[HSE] MnAl4 (space group I4/m) (remark: doubtful): volume = 16.1 Å³/atom
[rigid-ion Morse (force field)] α-PbO2-type stannic oxide (space group No. 60), -4.5% biaxial strain in the (100) plane: energy relative to the unstrained cell = 48.57 meV/atom, mean in-plane stress, positive in tension = -15.40 GPa
[MS2] MgGeSbAs (space group No. 40), C2 order with 58% unlike pairs: density of states within about 0.4 eV of the Fermi level = 0.247 states/eV per atom
[r²SCAN] Al2B6N5P3 (space group No. 156), -1% uniaxial strain along [1-100]: lattice constant a = 2.933 Å, lattice constant c = 19.73 Å, density = 3.163 g/cm³, mean distance to the nearest neighbour = 1.702 Å, shortest distance from B to its first shell of neighbours = 1.556 Å, longest distance from B to its first shell of neighbours = 1.967 Å
[HSE] Li2RaGeSe4 (space group I-42m), -0.8% uniaxial strain along [100]: volume = 26.7 Å³/atom
[PET-MAD-S 1.6 (machine-learned potential)] Pb2Zn2SeTe3 (space group Pmm2): lowest optical phonon at the zone centre (negative if imaginary) = -103.3 cm⁻¹
[GGA-PBEsol] Zr2N2Te (space group No. 71) (remark: doubtful: the gap is so narrow that the bands may be inverted): hole mass (harmonic mean over directions) = 0.667 m_e
[r²SCAN] CrGa2As2 (space group Ibam), on the lattice of CrGa2Sb2: net moment = 0.58 μB/atom
[GGA-PBEsol] PdTiSi (space group No. 186): transverse speed of sound in a polycrystal = 3.219 km/s, elastic Debye temperature = 436.3 K
[SevenNet-0 (machine-learned potential)] Cs2BaCd2Se4 (space group C2/m): lowest optical phonon at the zone centre (negative if imaginary) = 28.27 cm⁻¹
[HSE06+BSE] C4H5IN2O (space group No. 2), -3% biaxial strain in the (010) plane: binding energy of the lowest direct exciton = 1.687 eV, energy of the lowest bright exciton = 3.931 eV, refractive index at 589 nm with excitons = 1.898
[rVV10] C14H14Cl2ZnN2O (space group P-1) (remark: doubtful): mean electron mass = 5.94 m_e
[rev-vdW-DF2] BiLi2SbS2Cl4 (space group No. 38): median energy of the optical transitions = 4.860 eV
[DD-RSH-CAM] BiCrCl6 (space group C2): theoretical band gap = 4.70 eV
[GGA-PBEsol] ordered Cs0.5Rb1.5ZnSn (space group No. 6): lattice constant a = 6.871 Å, lattice constant b = 6.677 Å, lattice constant c = 7.184 Å, density = 4.030 g/cm³, mean distance to the nearest neighbour = 3.187 Å, β of the conventional cell = 108.7 °
[GGA-PBEsol] TaCoNiGa (space group P42/mmc) (remark: doubtful): net moment = 0.20 μB/atom